DFT results

compound; method; remark; result
cubic YMg(100) on top of tetragonal BiOI(001); r2SCAN+rVV10; this method failed a lab check: work of separation; interfacial work of separation 1.44 J m⁻²
cubic CdTe(100) on top of monoclinic HfO2(11-1); r2SCAN+rVV10; -; "interfacial work of separation 0.47 J m⁻²; shortest interfacial contact distance 2.33 Å; interfacial dipole shift 0.50 eV"
Al3Sc(111) on YAlO3(100) (orthorhombic perovskite structure); r2SCAN+rVV10; this method failed a lab check: a work of adhesion's change between two substrates; "interfacial work of separation 1.39 J m⁻²; work of adhesion (limited to the metal's work of cohesion) 1.39 J m⁻²; Young's contact angle 94 deg"
tetragonal BaNb7O9(001) on top of tetragonal Ta2Ni(110); r2SCAN+rVV10; -; "interfacial work of separation 2.86 J m⁻²; shortest interfacial contact distance 2.09 Å; contact potential -0.94 eV"